First-principles data

formula & symmetry & system & method & calculated smallest valence-to-conduction band gap at the same k-point [eV] \\
\hline
Sr$_{4}$PbS$_{5}$ & I4/mmm, No. 139 & - & HSE & 1.977 \\
BaSnNb$_{2}$O$_{8}$(100) slab & C2/m, No. 12 & d$_{slab}$ = 4.5 Å & vdW-DF3-opt2 & 1.857 \\
CoAsO$_{4}$(110) slab & Imma, No. 74 & d$_{slab}$ = 6.0 Å & HSE & 3.644 \\
SnPS$_{3}$ & R$\bar{3}$, No. 148 & two-dimensional structure, number of layers: 1 & r²SCAN & 2.165 \\